The 13 non-hydroxyl O atoms (those within 4 Å of the defect) at interstitial H (charge +1; as a hydroxyl; nearest metals Zn at 2.5 Å, Zn at 2.6 Å, Ga at 2.7 Å, In at 2.7 Å and In at 2.9 Å) in amorphous In-Ga-Zn-O (In:Ga:Zn = 2:2:1) was studied in r2SCAN meta-GGA (remark: not checked against measurements; a learned potential made the glass; without the cell's charged background, about 0.2 eV higher per unit of positive charge), where its mean O 1s ΔBE (initial state, same atoms, defective minus defect-free) equals 0.13 eV.
F on As's site in cubic BAs (space group F-43m) (charge +1, 1 unpaired electron, F relaxed off the site) was studied in DFT (PBEsol) (remark: from a small supercell, whose images affect the defect strongly), where its minimum principal value of the onsite force-constant tensor Φii of the fluorine atom equals 2.7 eV/Å², its on-site force constant of F along the intermediate principal axis equals 2.8 eV/Å² and its on-site force constant of F along the stiffest direction equals 21.5 eV/Å².